In experiments on In3Se4 (phase not stated), the optical gap is 0.55 eV (approximate, self-doped n-type).
Q: What does HSE12s give for In3Se4 (R-3m) (-3.6% uniaxial strain along [1-100])?
A: The calculated band gap is 0.00 eV.

Q: What does TASK give for monoclinic Br3 Se1 (#8)?
A: The calculated band gap is 1.91 eV.

Q: What does DFT-r2SCAN give for ZrPd8 (I4/mmm)?
A: The formation energy is -0.45 eV per atom.

Task: estimate the DFT-r2SCAN result for tetragonal Al1 In1 Ir2 Mg2 Ti2 (#115) ((001) in-plane biaxial strain of -1%).
Answer: hole mass (harmonic mean over directions) 0.666 m_e, median energy of the optical transitions 2.655 eV, energy relative to the unstrained cell 1.426 meV/atom and mean in-plane stress, positive in tension -1.376 GPa

Task: estimate the TASK result for triclinic Br6 Pd1 S2 (#2) (remark: doubtful).
Answer: mean electron effective mass 0.91 electron masses

Q: What does DFT-HSE06 give for orthorhombic BaSrAl4S8 (barium strontium aluminum sulfide) (#21)?
A: The formation energy is -1.63 eV per atom.

Task: estimate the MS2 result for hexagonal Mo-Ir compound MoIr3 (#194) ((0001) in-plane biaxial strain of -1%) (remark: doubtful: the average over energy may be far from the value at the Fermi level itself, and can even change the other way).
Answer: density of states within about 0.2 eV of the Fermi level 0.571 states/eV per atom

Q: What does PET-MAD-S 1.6 (machine-learned potential) give for rhombohedral Br6 Cs1 I1 (#148)?
A: The formation energy is -0.67 eV per atom.